{"formula": "a-HfO2 on monolayer MoS2", "case": "Mo atom (bonded to 5 S at 2.37 to 2.40 Å; 2.3 Å from the defect's centre; 3.0 Å into the monolayer MoS2 from the other interface) at an S vacancy (charge -2; spin moment 2 μB; 1.5 Å into the monolayer MoS2 from the interface) in a stack", "xc": "HSE06 on HSE06+D3(BJ) geometries", "remark": "one small model of the interface", "net charge on Mo from ground-state IAO population analysis [e]": 0.31}